Mg13Ag3 in P-6m2, No. 187 by r2SCAN => magnetic moment 0.0 μB/atom
Pd4Cu5 in Immm by r2SCAN => magnetic moment 0.0 μB/atom